Q: What does mBJ give for YBiMo2N6 in C2/c, No. 15?
A: The strong-absorption onset (α = 10 μm⁻¹) is 2.429 eV, the reflectance R at λ = 589 nm is 31.29 %, the RI at 589 nm is 3.537, the 589 nm extinction coefficient is 0.076, the RI at 193 nm is 2.007 and the 193 nm extinction coefficient is 1.933.

Task: estimate the r2SCAN+rVV10 result for PdSiS3 in C2/m, No. 12.
Answer: strong-absorption onset (α = 10 μm⁻¹) 2.117 eV, reflectance R at λ = 589 nm 31.18 %, RI at 589 nm 3.467, 589 nm extinction coefficient 0.444, RI at 193 nm 2.535 and 193 nm extinction coefficient 1.554

Task: estimate the HSE06 result for ordered Si0.25Ge0.75O2 in P-4, No. 81.
Answer: strong-absorption onset (α = 10 μm⁻¹) 7.096 eV, reflectance R at λ = 589 nm 4.133 %, RI at 589 nm 1.510, 589 nm extinction coefficient 0.000, RI at 193 nm 1.717 and 193 nm extinction coefficient 0.014

Task: estimate the r2SCAN result for silver orthophosphate in R3c, No. 161.
Answer: strong-absorption onset (α = 10 μm⁻¹) 3.769 eV, reflectance R at λ = 589 nm 12.65 %, RI at 589 nm 2.099, 589 nm extinction coefficient 0.087, RI at 193 nm 2.010 and 193 nm extinction coefficient 0.906
Experimentally, Ag3PO4 (cubic, H2_1 type) has a refractive index of 1.975 (at 589 nm).

Task: estimate the rev-vdW-DF2 result for AgGaP2Se4S2 in C2, No. 5.
Answer: strong-absorption onset (α = 10 μm⁻¹) 1.986 eV, reflectance R at λ = 589 nm 36.48 %, RI at 589 nm 3.928, 589 nm extinction coefficient 0.672, RI at 193 nm 2.237 and 193 nm extinction coefficient 2.330

Q: What does r2SCAN give for mercury sulfide in Pmn2_1, No. 31?
A: The strong-absorption onset (α = 10 μm⁻¹) is 1.990 eV, the reflectance R at λ = 589 nm is 32.37 %, the RI at 589 nm is 3.534, the RI at 193 nm is 1.764 and the 193 nm extinction coefficient is 1.588.
In experiments on HgS (cinnabar, P3121), the refractive index is 2.854 (at 589 nm).

Q: What does r2SCAN give for SnGe4C2Si in I-4, No. 82?
A: The strong-absorption onset (α = 10 μm⁻¹) is 1.840 eV, the reflectance R at λ = 589 nm is 43.79 %, the RI at 589 nm is 4.713, the 589 nm extinction coefficient is 0.950, the RI at 193 nm is 1.541 and the 193 nm extinction coefficient is 2.776.

Task: estimate the HSEsol result for InGaTe3 in Cmc21.
Answer: strong-absorption onset (α = 10 μm⁻¹) 1.894 eV, reflectance R at λ = 589 nm 36.76 %, RI at 589 nm 3.929, 589 nm extinction coefficient 0.745 and RI at 193 nm 1.400

Task: estimate the HSE06 result for PdPtSi2S6 in Cm, No. 8.
Answer: strong-absorption onset (α = 10 μm⁻¹) 3.190 eV, reflectance R at λ = 589 nm 21.77 %, RI at 589 nm 2.750, 589 nm extinction coefficient 0.000, RI at 193 nm 2.473 and 193 nm extinction coefficient 1.097

Q: What does PBEsol give for LGSe in I-42d, No. 122?
A: The strong-absorption onset (α = 10 μm⁻¹) is 2.862 eV, the reflectance R at λ = 589 nm is 24.16 %, the RI at 589 nm is 2.933, the 589 nm extinction coefficient is 0.020, the RI at 193 nm is 2.099 and the 193 nm extinction coefficient is 2.009.

Q: What does r2SCAN give for Sn4MgZnO6 in Pm, No. 6?
A: The strong-absorption onset (α = 10 μm⁻¹) is 2.000 eV, the reflectance R at λ = 589 nm is 25.34 %, the RI at 589 nm is 2.886, the 589 nm extinction coefficient is 0.600, the RI at 193 nm is 1.702 and the 193 nm extinction coefficient is 1.011.

Task: estimate the DD-PBE0 result for SNAS (Sr3Al3Si2NbO14).
Answer: strong-absorption onset (α = 10 μm⁻¹) 6.926 eV, reflectance R at λ = 589 nm 6.504 %, RI at 589 nm 1.685, 589 nm extinction coefficient 0.000, RI at 193 nm 1.941 and 193 nm extinction coefficient 0.000

Task: estimate the HSE06 result for Ag4SnSiS2Te4 in Cm, No. 8.
Answer: strong-absorption onset (α = 10 μm⁻¹) 1.562 eV, reflectance R at λ = 589 nm 21.89 %, RI at 589 nm 2.668, 589 nm extinction coefficient 0.457, RI at 193 nm 2.023 and 193 nm extinction coefficient 1.838

Task: estimate the r2SCAN result for In2Sb4O8BrCl in I4/mmm, No. 139.
Answer: strong-absorption onset (α = 10 μm⁻¹) 3.288 eV, reflectance R at λ = 589 nm 19.82 %, RI at 589 nm 2.604, 589 nm extinction coefficient 0.035, RI at 193 nm 1.858 and 193 nm extinction coefficient 1.915

Task: estimate the evGW0@PBEsol result for strontium indate in P2_1/m, No. 11.
Answer: strong-absorption onset (α = 10 μm⁻¹) 4.549 eV, reflectance R at λ = 589 nm 9.708 %, RI at 589 nm 1.905, 589 nm extinction coefficient 0.000, RI at 193 nm 2.172 and 193 nm extinction coefficient 0.439

Task: estimate the evGW0@PBEsol result for Os4Si3Ge in R3.
Answer: strong-absorption onset (α = 10 μm⁻¹) 1.352 eV, reflectance R at λ = 589 nm 46.70 %, RI at 589 nm 5.014, 589 nm extinction coefficient 1.209, RI at 193 nm 3.312 and 193 nm extinction coefficient 2.145

Q: What does LC-ωPBE give for NaTeAsO5 in P-1, No. 2?
A: The strong-absorption onset (α = 10 μm⁻¹) is 10.01 eV, the reflectance R at λ = 589 nm is 5.485 %, the RI at 589 nm is 1.612, the 589 nm extinction coefficient is 0.000, the RI at 193 nm is 1.721 and the 193 nm extinction coefficient is 0.000.

Q: What does CAM-B3LYP give for Hf2TiS3Se3 in R3?
A: The strong-absorption onset (α = 10 μm⁻¹) is 4.061 eV, the reflectance R at λ = 589 nm is 21.68 %, the RI at 589 nm is 2.743, the 589 nm extinction coefficient is 0.000, the RI at 193 nm is 2.538 and the 193 nm extinction coefficient is 1.221.

Q: What does PBEsol give for neutral interstitial O in Sr2BiNbO6 in R3, No. 146 (30-atom cell)?
A: The strong-absorption onset (α = 10 μm⁻¹) is 3.068 eV, the reflectance R at λ = 589 nm is 19.80 %, the RI at 589 nm is 2.587, the 589 nm extinction coefficient is 0.188, the RI at 193 nm is 1.993 and the 193 nm extinction coefficient is 1.289.

Q: What does evGW0@r2SCAN give for copper(I) tetrabromoaluminate in C2, No. 5?
A: The strong-absorption onset (α = 10 μm⁻¹) is 5.778 eV, the reflectance R at λ = 589 nm is 9.290 %, the RI at 589 nm is 1.877, the 589 nm extinction coefficient is 0.000, the RI at 193 nm is 2.406 and the 193 nm extinction coefficient is 0.324.

Q: What does PBEsol give for LaTaN2O in Fmmm?
A: The strong-absorption onset (α = 10 μm⁻¹) is 1.494 eV, the reflectance R at λ = 589 nm is 33.77 %, the RI at 589 nm is 3.489, the 589 nm extinction coefficient is 0.960, the RI at 193 nm is 2.407 and the 193 nm extinction coefficient is 1.223.

Task: estimate the LDA result for BaSrMgH6 in P3m1, No. 156.
Answer: strong-absorption onset (α = 10 μm⁻¹) 3.289 eV, reflectance R at λ = 589 nm 18.29 %, RI at 589 nm 2.494, 589 nm extinction coefficient 0.000, RI at 193 nm 1.696 and 193 nm extinction coefficient 1.576

Q: What does r2SCAN give for a neutral O vacancy defect in α-cristobalite silica (24-atom cell)?
A: The strong-absorption onset (α = 10 μm⁻¹) is 6.514 eV, the reflectance R at λ = 589 nm is 4.157 %, the RI at 589 nm is 1.512, the 589 nm extinction coefficient is 0.000, the RI at 193 nm is 1.841 and the 193 nm extinction coefficient is 0.084.

Q: What does HSE06 give for ordered MgAs0.5P3.5 in P1, No. 1?
A: The strong-absorption onset (α = 10 μm⁻¹) is 2.857 eV, the reflectance R at λ = 589 nm is 28.33 %, the RI at 589 nm is 3.273, the 589 nm extinction coefficient is 0.097, the RI at 193 nm is 2.540 and the 193 nm extinction coefficient is 2.439.